{"formula": "tetragonal CuS (copper(II) sulfide)", "sg": "P4_2/mmc, no. 131", "case": "uniaxial strain ∥ [100]: +1.6%, transverse dimensions constant", "xc": "WC", "N(E) within ~0.2 eV of EF [states/eV per atom]": 0.381, "mean Fermi speed [10⁵ m/s]": 6.381}
{"formula": "hexagonal close-packed titanium", "xc": "PBE", "N(E) within ~0.2 eV of EF [states/eV per atom]": 1.093, "mean Fermi speed [10⁵ m/s]": 2.715}
{"formula": "HfTaW", "sg": "Imma", "xc": "LDA", "N(E) within ~0.2 eV of EF [states/eV per atom]": 1.056}
{"formula": "Bi3ZnN", "sg": "Pm-3m", "xc": "r²SCAN", "N(E) within ~0.2 eV of EF [states/eV per atom]": 0.530}
{"formula": "rocksalt hafnium nitride", "sg": "Fm-3m, no. 225", "xc": "PBE+rVV10L", "N(E) within ~0.2 eV of EF [states/eV per atom]": 0.309, "mean Fermi speed [10⁵ m/s]": 10.71}
{"formula": "A15 trimolybdenum silicide", "sg": "Pm-3n, no. 223", "xc": "PBEsol", "N(E) within ~0.2 eV of EF [states/eV per atom]": 0.488}
{"formula": "trigonal GaGe2SbTe5", "sg": "P3m1, no. 156", "case": "(0001)-plane biaxial strain: +1.5%", "xc": "PBE+rVV10L", "remark": "doubtful", "N(E) within ~0.2 eV of EF [states/eV per atom]": 0.266}
{"formula": "cubic RbKRhF6 (rubidium potassium rhodium fluoride)", "sg": "F-43m, no. 216", "xc": "r²SCAN", "N(E) within ~0.2 eV of EF [states/eV per atom]": 0.805, "DOS spin polarization near EF [%]": -100, "maximum site-projected spin moment [μ_B]": 0.704}
{"formula": "hexagonal Pb3Si (lead silicide)", "sg": "P6_3mc, no. 186", "xc": "PBE", "N(E) within ~0.2 eV of EF [states/eV per atom]": 0.339, "Hill-averaged shear modulus GH [GPa]": 9.22, "VRH Young's modulus [GPa]": 25.13, "elastic stiffness coefficient c11 [GPa]": 40.92, "elastic stiffness coefficient c12 [GPa]": 22.68, "elastic stiffness coefficient c13 [GPa]": 25.23}
{"formula": "monoclinic W2MoSi6 (tungsten molybdenum silicide)", "sg": "C2/m, no. 12", "case": "(001)-plane biaxial strain: +0.75%", "xc": "revPBE", "N(E) within ~0.2 eV of EF [states/eV per atom]": 0.087}
{"formula": "orthorhombic Fe-Pd compound Fe3Pd5", "sg": "Pmm2, no. 25", "xc": "PBE+D2", "N(E) within ~0.2 eV of EF [states/eV per atom]": 0.803, "DOS spin polarization near EF [%]": -63.80, "maximum site-projected spin moment [μ_B]": 3.113}
{"formula": "hexagonal TaNbP2 (tantalum niobium phosphide)", "sg": "P-6m2, no. 187", "xc": "r²SCAN", "N(E) within ~0.2 eV of EF [states/eV per atom]": 0.164}